Simulation summary

* Ga on Ru's site in amorphous Ru46W28N26, mean over sites: r2SCAN (remark: not checked against measurements; a learned potential made the glass; only 1 site gave a value; sites were chosen for an easy hop of the host's atom) vacancy-mediated migration barrier into an adjacent Ru vacancy 0.21 eV, ΔE_a vs Ru self-diffusion, vacancy hop (barrier difference − binding) -0.64 eV
* Bi at an Ru site in a-Ru72B28, unweighted average over sites: PBEsol on r2SCAN geometries (remark: not checked against measurements; a learned potential made the glass; other atoms move most in some hops; some hops end in hardly any well; only 1 site gave a value; sites were chosen for an easy hop of the host's atom) vacancy-mediated migration barrier into an adjacent Ru vacancy 0.15 eV